| formula | symmetry | system | method | defect formation enthalpy ΔHf [eV] |
|---|---|---|---|---|
| Ba2SrTi3O9 | P4mm | V_O⁰ center (site 4 of 6), 30-atom supercell, referenced to the pure elements | SevenNet-0 (machine-learned potential) | 4.90 |
| InGa2As3 | Pm | neutral O interstitial, 24-atom cell, from the pure elements | DFT-PBEsol | -1.07 |